1. Ho3O6Sc (#148): r2SCAN rigidity modulus 71 GPa, Young's modulus 186 GPa
2. HgSe4TeZn4 (#119): r2SCAN+rVV10 rigidity modulus 24 GPa, Young's modulus 63 GPa
3. Ni3Sn2Y (#189): r2SCAN rigidity modulus 40 GPa, Young's modulus 108 GPa
4. GdNb2O6 (#2): r2SCAN+rVV10 rigidity modulus 56 GPa, Young's modulus 147 GPa
5. Hf5Sb9 (P4/n): r2SCAN rigidity modulus 50 GPa, Young's modulus 128 GPa
6. Ca2O8SrV2 (#148): r2SCAN+U rigidity modulus 43 GPa, Young's modulus 112 GPa
7. Ba3N8O6P6 (#147): r2SCAN rigidity modulus 58 GPa, Young's modulus 146 GPa
8. B2 RuTi (#221): r2SCAN rigidity modulus 118 GPa, Young's modulus 303 GPa
9. NiO48P16Sn4Zn3 (#1): r2SCAN rigidity modulus 20 GPa, Young's modulus 49 GPa
10. Pt8Te (I4/mmm): r2SCAN rigidity modulus 46 GPa, Young's modulus 129 GPa
11. Pt2CuSn4 (R-3m): r2SCAN+rVV10 rigidity modulus 36 GPa, Young's modulus 97 GPa
12. HfSn3O8 (P2): r2SCAN rigidity modulus 87 GPa, Young's modulus 228 GPa
13. Nb4O6Sr (#123): PBEsol rigidity modulus 117 GPa, Young's modulus 295 GPa
14. AuCuS (#63): r2SCAN rigidity modulus 11 GPa, Young's modulus 32 GPa
15. Mg24Y5 (#217): r2SCAN rigidity modulus 22 GPa, Young's modulus 57 GPa
16. CsK3Li12O16Si4 (#87): r2SCAN rigidity modulus 41.4 GPa, Young's modulus 104 GPa
17. hexagonal BaO3Tc: r2SCAN rigidity modulus 74 GPa, Young's modulus 189 GPa
18. OsPtTa6 (#200): r2SCAN rigidity modulus 130 GPa, Young's modulus 332 GPa
19. Co5Fe2Si (#55): r2SCAN rigidity modulus 88 GPa, Young's modulus 230 GPa
20. Be2P4SiSn (#82): r2SCAN+rVV10 rigidity modulus 63 GPa, Young's modulus 154 GPa
21. AsErSe (#62): r2SCAN+rVV10 rigidity modulus 59 GPa, Young's modulus 143 GPa
22. CeCoGe (#129): r2SCAN rigidity modulus 31 GPa, Young's modulus 80 GPa
23. Au5In2Pd5 (#12): r2SCAN rigidity modulus 36 GPa, Young's modulus 99 GPa
24. denningite-type CuMnO10Te4: r2SCAN+U rigidity modulus 29 GPa, Young's modulus 75 GPa